First-principles data

At the MS2 level, the neutral Ru vacancy in Pt₂Ru (Immm, no. 71) (27-atom cell, Pt-rich) (remark: doubtful: it includes the strain energy of another functional's geometry) shows a defect formation enthalpy ΔHf of 1.40 eV.